[HSE06] P_Si + H near the Si₃N₄/Si(001) interface, 1.2 Å into the Si from interface 1 (remark: one site in one model; a metastable level; this method missed its lab check): transition level above valence band of Si (+2/+1) = 0.52 eV
[TASK] near-interface Si vacancy in Si₄O₅N₂/Si(001), 3.4 Å into the Si from interface 1 (remark: one site in one model; a nearby site is lower; a lower state of another sort isn't counted; the same calculation in HSE06 missed its lab check): transition level above valence band of Si (-1/-2) = 0.99 eV